Tetrakis(dimethylamido)hafnium adsorbed on a full inhibitor layer of tris(dimethylamino)(methyl)silane (bound by SiMe(NMe2)3 + H* → SiC5H15N2* + C2H7N; 1.4 per nm²), less one molecule per cell, on a-SiO<sub>2</sub> slab with 4.1 surface OH per nm² (1.45 nm² supercell) was studied in r²SCAN+rVV10 (remark: not checked against measurements; one patch of a glass that a learned potential made; the slab has a lower form), where its molecular adsorption energy (negative if bound) equals -1.25 eV.
Mo(CO)6 adsorbed on a full inhibitor layer of HCOOH (bound by HCOOH + NH2* → CHO2* + NH3; 4.3 per nm²), less one molecule per cell, on amorphous Si3N4 with 4.3 NH2 and 4.3 NH per nm² (1.16 nm² cell) was studied in rev-vdW-DF2//r²SCAN+rVV10 (remark: not checked against measurements; one patch of a glass that a learned potential made; the slab has a lower form), where its molecular adsorption energy (negative if bound) equals -0.54 eV.
Within optB88-vdW//r²SCAN+rVV10, tricarbonyl(2,3-dimethylbutadiene)ruthenium adsorbed on a full inhibitor layer of aniline (bound by aniline → C6H6N* + ½ H2; 1.9 per nm²) on pristine Ru(0001) (1.57 nm² supercell) (remark: not checked against measurements; it binds more strongly between the inhibitors) is found to have a molecular adsorption energy (negative if bound) of -0.94 eV.
Pentakis(dimethylamido)tantalum adsorbed on a full inhibitor layer of aniline (bound by aniline → C6H6N* + ½ H2; 2.0 per nm²), less one molecule per cell, on pristine W(110) (1.48 nm² supercell) was studied in rev-vdW-DF2//r²SCAN+rVV10 (remark: not checked against measurements), where its molecular adsorption energy (negative if bound) equals -1.03 eV.